DFT results

Formula	Space group	System	Method	Remark	Result	experimental value
In$_{2}$S$_{2}$Se	C2/c	-	HSE06	-	theoretical band gap 0.9 eV	-
MAX-phase Ta$_{2}$GaC	-	Na$_{Ta}$ center, 1 out of 16	HISS	-	density of states within about 0.4 eV of the Fermi level 0.248 states/eV per atom	-
PbF$_{3}$	-	(001)-cut slab, approx. thickness 9 Å, Cl instead of the outermost F	PBEsol	-	theoretical band gap 2.2 eV	-
TaVWSi$_{6}$	Fmm2	(010) surface plane, 4.0 Å thick layer	HSE06	-	theoretical band gap 0.0 eV	-
Rb2ZnGe	Cmcm	-	PET-OMAD-S+D3(BJ) (machine-learned potential)	-	shear modulus (Hill average) 9.67 GPa; Young's modulus (Hill average) 24.61 GPa; Poisson's ratio (Hill average) 0.272; longitudinal speed of sound in a polycrystal 2.738 km/s; transverse speed of sound in a polycrystal 1.532 km/s; elastic Debye temperature 161.4 K	-
Hf$_{3}$Te$_{2}$	I4/mmm	Fe$_{Hf}$ center (13-fold site), 1 out of 15	r2SCAN	-	density of states within about 0.4 eV of the Fermi level 0.506 states/eV per atom; spin polarisation near the Fermi level 3.52 %; net spin moment of the cell 2.516 μB; largest spin moment on one atom 3.035 μB	-
SmNi2Ge2	I4/mmm	-	PBEsol	-	lattice constant a 4.060 Å; lattice constant c 9.873 Å; density 8.430 g/cm³; mean distance to the nearest neighbour 2.503 Å; shortest distance between two atoms 2.340 Å	a = 4.086, c = 9.809 Å (CeAl2Ga2 type)
HfTiSn	P$\bar{6}$2m	-	BLYP	-	theoretical band gap 0.0 eV	-
Ag$_{2}$TlAsS$_{4}$	I222	(010) surface plane, 6.8 Å thick layer	HSE06	-	theoretical smallest direct gap 2.620 eV	-
Pt$_{3}$Si	C2/m	Mn$_{Si}$ center, 1 out of 8	r2SCAN	-	substitution energy 0.7 eV	-
Zr2Ta2WC5	C2/m	Hf substituting for Zr, 1 in 6	HSE06	-	density of states within about 0.4 eV of the Fermi level 0.215 states/eV per atom	-
CsO3Cl	R3m	Te substituting for Cl, 1 in 7	r2SCAN	-	lattice constant a 6.453 Å; lattice constant c 8.217 Å; mean distance from the doped site to its 3 nearest neighbours 1.839 Å; change in volume per atom 1.699 %	-
PdFePt$_{5}$	Cm	-	SevenNet-0 (machine-learned potential)	-	shear modulus (Hill average) 44.29 GPa; Young's modulus (Hill average) 124.2 GPa; highest zone-centre vibration of the computed cell 180.6 cm⁻¹; Poisson's ratio (Hill average) 0.402; longitudinal speed of sound in a polycrystal 3.864 km/s; transverse speed of sound in a polycrystal 1.562 km/s	-
Ca2RhZn3	-	(10-10) film, about 9 Å thick (on the ordered crystal's own axes), with Y for the outermost Ca	PBEsol	-	theoretical band gap 0.0 eV	-
NaSO$_{2}$	P2/c	(001) surface plane, 11.5 Å thick layer	HSE06	-	work function 4.2 eV	-
SiGe	P2$_{1}$/m	(010) surface plane, 3.9 Å thick hydrogen-passivated film	HISS	-	theoretical smallest direct gap 3.137 eV	-
Sr$_{2}$MnO$_{3}$F	P4/nmm	(100) surface plane, 9.5 Å thick layer	r2SCAN+rVV10	not the ground state	density of states within about 0.2 eV of the Fermi level 0.074 states/eV per atom; spin polarisation near the Fermi level 100 %; largest spin moment on one atom 3.388 μB	-
MgPb$_{3}$SnS$_{5}$	R3m	-	PET-MAD-S 1.6 (machine-learned potential)	-	volume 24 Å³/atom	-
Ti$_{2}$Ag$_{3}$	P4/nmm	-	SevenNet-0 (machine-learned potential)	without LO-TO splitting	top optical phonon 223 cm-1	-
indium antimonide	P4$_{2}$/mnm	(101) surface plane, 12.0 Å thick layer	r2SCAN	-	electron affinity 4.0 eV	InSb (F-43m): electron affinity = 4.57 eV
NbMn2	P63/mmc	neutral Mn vacancy (site 2 of 2), 36-atom cell, Nb-rich	HSE06	doubtful: it includes the strain energy of another functional's geometry	defect formation energy 1.8 eV	-
α-nickel molybdate	-	-	PBEsol+DMFT	-	largest lasting moment of a d shell in the paramagnet 1.832 μB; largest instantaneous moment of a d shell 1.886 μB	-
Ta$_{2}$PdS$_{6}$	C2/m	vanadium at the Ta position, 16.7% V doping	rVV10	-	density of states within about 0.4 eV of the Fermi level 0.179 states/eV per atom	-
ZnTeMoO$_{6}$	P2$_{1}$2$_{1}$2	2D sheet, 1L	r2SCAN+rVV10	-	cleavage energy 0.5 J/m2	-
rhombohedral BiFeO3	R3c	V substituting for Bi, 1 in 8	PBEsol	-	net spin moment of the cell 2 μB; largest spin moment on one atom 3.500 μB	-
Ti3TaPt2Al6	Imm2	neutral Al vacancy (site 2 of 6), 24-atom cell, from the pure elements	PBEsol	-	defect formation energy 2.3 eV	-
Ni$_{5}$GaSe$_{2}$	I4/mmm	2D sheet, N = 2 layers	vdW-DF-cx	-	work function 4.7 eV	-
AsOF	Cc	Ni substituting for As, 1 in 12	rVV10	-	net spin moment of the cell 3 μB; largest spin moment on one atom 1.849 μB	-
HfTi$_{3}$V$_{2}$Ta$_{4}$C$_{10}$	Pm	-	MACE-MPA-0 (machine-learned potential)	-	shear modulus (Hill average) 205.1 GPa; Young's modulus (Hill average) 503.2 GPa; highest zone-centre vibration of the computed cell 726.6 cm⁻¹; energy of mixing from Ti2VTa2C5 and Hf2VTa2C5 in the R3m structure 8.757 meV/atom; Poisson's ratio (Hill average) 0.226; longitudinal speed of sound in a polycrystal 7.639 km/s	-
TaW$_{2}$S$_{3}$Se$_{3}$	Cm	2D sheet, 1L	r2SCAN	-	theoretical band gap 0.0 eV	-
CdHg$_{2}$S$_{3}$	Cmc2$_{1}$	(100) surface plane, 12.4 Å thick layer	r2SCAN	-	ionization energy 5.5 eV	-
Cs2ZnSi	Cmcm	(010) surface, 15.5 Å film	r2SCAN	-	work function 2.1 eV	-